Task: estimate the LAK on r2SCAN geometries result for a Zn atom (bonded to 4 O; 3.65 Å from the defect) at interstitial H (charge -1; as a hydroxyl; nearest metals Zn at 2.4 Å, Zn at 2.6 Å, In at 2.8 Å, Zn at 3.2 Å and In at 3.3 Å) in amorphous InGaZnO4 of low density (5.53 g/cm³) (remark: such values missed their lab check; a learned potential made the glass; metals trap two of the electrons, and in HSE06 such forms are almost never as stable as charge +1).
Answer: ⁶⁷Zn NQCC (C_Q) -15.2 MHz

Q: What does RPBE//rev-vdW-DF2 give for the reaction HBr* → Br* + H* on Si-terminated C49-TiSi2(021) (axes a < c < b)?
A: The E<sub>a</sub> from the adsorbed reactant is 0.08 eV and the apparent activation barrier, referenced to the gas-phase reactant is 0.10 eV.